MgPd3Au4 (space group No. 21); r2SCAN meta-GGA; absorption of a small sphere in water (400 to 700 nm) 21 μm²/μm³; absorption of a small sphere in water (700 to 1350 nm) 5.3 μm²/μm³
InHf3N2 (space group No. 194); r2SCAN meta-GGA; absorption of a small sphere in water (400 to 700 nm) 16 μm²/μm³; absorption of a small sphere in water (700 to 1350 nm) 3.8 μm²/μm³
Pd8Si2S (space group No. 12); r2SCAN meta-GGA; absorption of a small sphere in water (400 to 700 nm) 18 μm²/μm³; absorption of a small sphere in water (700 to 1350 nm) 6.3 μm²/μm³
Y2NiGa7 (space group No. 99); r2SCAN meta-GGA; absorption of a small sphere in water (400 to 700 nm) 11 μm²/μm³; absorption of a small sphere in water (700 to 1350 nm) 3.7 μm²/μm³
Sc2PdZn5 (space group No. 63); r2SCAN meta-GGA; absorption of a small sphere in water (400 to 700 nm) 20 μm²/μm³; absorption of a small sphere in water (700 to 1350 nm) 4.2 μm²/μm³
LaFeNi2 (space group No. 194); r2SCAN meta-GGA; absorption of a small sphere in water (400 to 700 nm) 14 μm²/μm³; absorption of a small sphere in water (700 to 1350 nm) 5.2 μm²/μm³
Mg2Pt3Si5 (space group No. 36); r2SCAN meta-GGA; absorption of a small sphere in water (400 to 700 nm) 14 μm²/μm³; absorption of a small sphere in water (700 to 1350 nm) 5.7 μm²/μm³
BaY4Ag5 (space group No. 123); r2SCAN meta-GGA; absorption of a small sphere in water (400 to 700 nm) 30 μm²/μm³; absorption of a small sphere in water (700 to 1350 nm) 9.3 μm²/μm³